Computed values

Within r2SCAN molecular dynamics, the recoil ejection of Al from the surface of initially bare Al(100), then modified (added F: 0.8 per nm²) (kick along the outward normal to the Al atom, which has 8 Al-Al and 1 Al-F bonds to the surface and lies 1.16 Å below the highest atom, 1.27 nm² cell at 0 K) (remark: not checked against measurements) is found to have an outward kinetic energy of escaped aluminum (estimated, 4.996 eV recoil) of 0.11 eV, an outward kinetic energy of escaped aluminum (estimated, 5.347 eV recoil) of 0.45 eV and an outward kinetic energy of escaped aluminum (estimated, 6.576 eV recoil) of 1.60 eV.